DFT results

1. ZnEt2 adsorbed on amorphous Al2O3 with 7.2 OH per nm², coverage 0.45 per nm², intact: r2SCAN+rVV10 (remark: one small patch, and a learned potential made the glass; the surface is metastable, as it has a lower form; at best metastable, as a reacted form is lower in r2SCAN+rVV10) d<sub>min</sub>(Zn_ads-O_surf) 2.32 angstrom, largest Zn-C bond length change upon adsorption 0.037 angstrom